r2SCAN+rVV10 predicts that antipolar orthorhombic (Pbca) Hf0.5Zr0.5O2 doped with 3.12 cat.% Ba, charge-compensated by oxygen vacancies on 1.56% of the O sites (clamped to the polar phase's (001) plane at -3% biaxial strain, in its own lowest orientation, one quasi-random Zr16Hf15BaO63 cell) has a mean Bader charge of Ba of 1.53 e, a mean Bader charge of Hf of 2.72 e, a mean Bader charge of Zr of 2.68 e and a mean Bader charge of O of -1.35 e.